DFT results

saddle-point configuration for an inward F hop at the Al-terminated NiAl(100) surface, the most weakly bound atom of an adsorbed layer of 4.5 F atoms/nm² (3 per cell), with the others left on the surface, between its most stable site on the surface and that up to 2.15 Å deep by rev-vdW-DF2 (remark: the saddle leads to a state with another adatom moved) -> vibrational frequency of F in the fixed host (lower of two modes across the path) 188 cm⁻¹, vibrational frequency of F in the fixed host (higher of two modes across the path) 212 cm⁻¹
aqueous-phase silicon–nitrogen bond hydrolysis assisted by H₃PO₄ in silicon nitride modeled as the SiF₃-NHSiF₃ cluster, 3 further explicit waters, etchant at 1 mol/L, associative path by ωB97M-V/SMD//B3LYP-D4 (remark: this method missed its lab check) -> Gibbs energy of the fourth intermediate relative to the separated reactants (adduct, 25 °C) -14.7 kJ/mol, Gibbs energy of the fifth transition state relative to the separated reactants (Si-O breaks and H transfer, 25 °C) 25.6 kJ/mol, Gibbs energy of the fifth intermediate relative to the separated reactants (adduct, 25 °C) 8.7 kJ/mol, Gibbs energy of the sixth transition state relative to the separated reactants (Si-N breaks, 25 °C) 10.3 kJ/mol, Gibbs energy of the product complex relative to the separated reactants (25 °C) -21.2 kJ/mol
zircon-type hafnium silicate, (N_O + Y_Hf) complex, charge 0, spin 1, about Cs symmetry, nucleus: Hf with 7 O at 2.04 to 2.30 Å and 1 N at 2.23 Å, 2.23 Å from the atom with the most spin by HSE06 -> net spin on the atom (in its Voronoi cell) -0.017 electrons, net s spin on the atom (in its PAW sphere) -0.001 electrons, net p spin on the atom (in its PAW sphere) -0.002 electrons, net d spin on the atom (in its PAW sphere) -0.017 electrons
Au (gold) (space group Fm-3m, #225), molybdenum diffusion via vacancies, on Au's site, paired with a vacancy of Au by r²SCAN (remark: this method missed its lab check on differences between solutes) -> activation energy of diffusion with equilibrium vacancies 1.55 eV, activation energy of diffusion at a fixed vacancy concentration 1.11 eV